Pb2TeO5 [C2/c, No. 15] was studied in r²SCAN, where its lattice thermal conductivity along a at 300 K by the Boltzmann equation in r2SCAN equals 1.25 W/(m K), its lattice thermal conductivity along b at 300 K by the Boltzmann equation in r2SCAN equals 1.25 W/(m K), its lattice thermal conductivity along c at 300 K by the Boltzmann equation in r2SCAN equals 1.93 W/(m K), its free path beyond which half of the heat is carried at 300 K by the Boltzmann equation in r2SCAN equals 3.1 nm, its mean lattice thermal conductivity with one isotope of each element at 300 K by the Boltzmann equation in r2SCAN equals 1.41 W/(m K) and its share of the heat-carrying phonons' scattering that is by four-phonon collisions at 300 K by the Boltzmann equation in r2SCAN equals 16.2 %.